Computed values

1. ZrPd2Cu(001) surface (Pmmn), d_slab = 9.7 Å: r2SCAN mean distance to the nearest neighbour 2.677 Å, distance between the film's outermost nuclei 7.745 Å, shortest distance between two atoms 2.634 Å
2. Fr2CdSe2 (Ibam), Hg(Cd) defect, 1 of 6 replaced: HSE06 theoretical widest gap near the Fermi level 2.307 eV, theoretical gap between filled and empty levels 2.307 eV
3. Cd2HgS2Te (Imm2): PET-MAD-S 1.6 (machine-learned potential) formation energy -0.6 eV per atom
4. bixbyite In2O3, Au(In) defect (site 1 of 2), 1 of 16 replaced: r2SCAN net spin moment of the cell 2 μB, largest spin moment on one atom 0.899 μB
5. PoHgSe2 (C2/m): PET-MAD-S 1.6+D3(BJ) (machine-learned potential) bulk modulus 30 GPa
6. Ti2Ta2Co (I4/mmm): optB86b-vdW largest spin moment on one atom 0.001 μB
7. Hf3Te(110) surface (I-4), d_slab = 7.9 Å: PBEsol work function 3.8 eV
8. Mg5InY8Ga2 (I4mm), two widely spaced dopants: HSE06 density of states within about 0.4 eV of the Fermi level 0.613 states/eV per atom
9. La3CoBi (I4/mcm): MACE-MPA-0 (machine-learned potential) (remark: doubtful) formation energy -0.5 eV per atom
10. Pb2SnBr6 (R-3m), Ga(Sn) defect, 1 of 4 replaced: DD-r²SCANH theoretical gap between filled and empty levels 1.495 eV, net spin moment of the cell 1 μB, largest spin moment on one atom 0.408 μB
11. RhIr2Te6 (C2/m), Bi(Te) defect (next to 3 Ir), doped with 4.17% bismuth: TASK density of states within about 0.4 eV of the Fermi level 0.248 states/eV per atom
12. ScHfCu (I4mm): PBEsol theoretical band gap 0.0 eV
13. W3GeSi5(110) surface (I4mm), d_slab = 6.8 Å: r2SCAN surface energy 2.3 J/m²
14. Ga6AlAs7 (I-4m2), P substituting for As (site 4 of 4), 1 in 14: PBEsol theoretical widest gap near the Fermi level 0.662 eV, theoretical gap between filled and empty levels 0.662 eV
15. PtAu3(11-20) surface (R-3m), d_slab = 7.1 Å: r2SCAN work function 5.0 eV
16. PbO2(100) surface (Pnma), d_slab = 12.2 Å: PBEsol+D3(BJ) work function 6.9 eV